First-principles data

DFT (r2SCAN) run on Y2Ag2Al3 in C2/m, #12 finished: Y-site Vzz = 2.50 ×10²¹ V/m², η of the EFG at Y = 0.88, Ag-site Vzz = 5.16 ×10²¹ V/m², η of the EFG at Ag = 0.60
r2SCAN+rVV10 run on K2PbHgI4 in C2/m, #12 finished: K-site Vzz = 0.50 ×10²¹ V/m², η of the EFG at K = 1, K NQCC (absolute value) = 0.724 MHz, highest-frequency K NQR line = 0.417 MHz, Pb-site Vzz = -13.6 ×10²¹ V/m², η of the EFG at Pb = 0.29